First-principles data

r2SCAN meta-GGA gives N substituting for O (next to 2 Sb) in TaSbO5 in Pm (1 in 20) a calculated maximum gap around the Fermi energy of 2.045 eV and a calculated energy gap between occupied and unoccupied states of 2.045 eV.

PBE+D3(BJ) gives a neutral vacant Se site (site 3 of 3) in W4S5Se3 in P3m1 (36 atoms per supercell) a calculated maximum gap around the Fermi energy of 0.806 eV and a calculated energy gap between occupied and unoccupied states of 0.806 eV.

In the lab, undoped TiO2 (rutile, P42/mnm) shows a band gap of 3.0 eV. DFT-LDA gives Al substituting for Ti in rutile TiO2 in P42/mnm (under +1.2% of biaxial strain in the (001) plane, 1 in 8) a calculated maximum gap around the Fermi energy of 1.825 eV and a calculated energy gap between occupied and unoccupied states of 0.000 eV.

r2SCAN+rVV10 gives neutral antisite Mo on the W sublattice in MoWSe3Te in P3m1 (24 atoms per supercell) a calculated maximum gap around the Fermi energy of 0.739 eV and a calculated energy gap between occupied and unoccupied states of 0.739 eV.

HSE06@PBE predicts that a neutral O vacancy (site 3 of 6) in HgZnSeSO8 in Pm (24-atom cell) has a calculated maximum gap around the Fermi energy of 3.289 eV and a calculated energy gap between occupied and unoccupied states of 3.289 eV.

PBE0 predicts that neutral antisite Ge on the Si sublattice in GeSiO4 in Cmmm (24 atoms per supercell) has a calculated maximum gap around the Fermi energy of 5.631 eV and a calculated energy gap between occupied and unoccupied states of 5.631 eV.

HSE06 hybrid DFT predicts that Al2Ga2PAs3 in P3m1 has a calculated maximum gap around the Fermi energy of 1.809 eV and a calculated energy gap between occupied and unoccupied states of 1.809 eV.

vdW-DF2 predicts that a neutral Ge vacancy (site 1 of 3) in SiGe3S4Se4 in P1 (36-atom cell) has a calculated maximum gap around the Fermi energy of 0.876 eV and a calculated energy gap between occupied and unoccupied states of 0.876 eV.